Simulation summary

| Formula | Case | Functional | Minimum Hirshfeld spin population of an individual coordinated methyl group | Maximum Hirshfeld spin population on a single CH3 ligand |
|---|---|---|---|---|
| gaseous GaCpMe2⁻ | doublet, anion of: (cyclopentadienyl)dimethylgallium | ωB97X-D3(BJ) | 0.09 | 0.10 |